Calculated properties

Crystal & Theory & Remark & Vacancy formation energy Ev^f (Mo) [eV] & Energy required to form a Mo self-interstitial [eV] \\
\hline
Mo self-diffusion along the Σ13 (431)[-111] symmetric tilt grain boundary in bcc Mo & DFT-PBEsol & the same calculation in r2SCAN missed its lab check & 1.73 & 2.17 \\